β-Si3N4(0001) (6.0 NH2/nm², 6.0 NH/nm²), N atom (in ClH7HfN3Si; bonded to 2 H and Hf; accepting an H bond from N) of the adsorbed product of the step Hf-N-H* + SiH2Cl2 → Hf-N-SiH2Cl* + HCl (earlier: HfCl4 binds at N-H and loses Cl as HCl, then NH3 replaces the grafted group's Cl with NH2, releasing HCl (three times)), coverage 0.67 per nm² by PBEsol ΔSCF on r²SCAN+rVV10 geometries (remark: not checked against measurements; the product may have lower forms) => N 1s chemical shift referenced to the nitrogen atom bonded to 3 H in the free NH3 molecule -4.21 eV
low-cristobalite SiO2 (101) facet terminated by single silanols at 4.9/nm², N atom (in CH5AlN; bonded to 2 H and Al; accepting an H bond from O) of the adsorbed product of the step O-AlMe2* + NH3 → O-AlMe(NH2)* + CH4 (earlier: AlMe3 monomer binds at O-H and loses Me as CH4), coverage 0.61 per nm² by PBEsol ΔSCF on r²SCAN+rVV10 geometries (remark: not checked against measurements; the product may have lower forms) => N 1s chemical shift referenced to the nitrogen atom bonded to 3 H in the free NH3 molecule -1.51 eV